Calculated properties

Task: estimate the DD-RSH-CAM result for a lanthanum substitutional on strontium (La_Sr) in CuSrSbOSe2 [P21/m, No. 11].
Answer: transition level above valence band (+1/-1) 1.65 eV and transition level below conduction band (+1/-1) 0.46 eV